Ni8B3C in P422, +2.4% biaxial strain in the (110) plane; HISS; cell volume per atom: 9 Å³/atom
In2HfBr2I4 in C2/m; PBEsol; cell volume per atom: 35 Å³/atom
chalcopyrite copper aluminum ditelluride, uniaxial [001] strain of -2.25%; r2SCAN; cell volume per atom: 27 Å³/atom
EuMgBi2 in I4/mmm; r2SCAN; cell volume per atom: 31 Å³/atom